Simulation summary

* La6AlCrO2 (Fm-3m): WC (remark: doubtful: it includes the strain energy of another functional's geometry) excess enthalpy over a mechanical mixture of Pm-3m La3AlO and Pm-3m La3CrO 14.28 meV atom⁻¹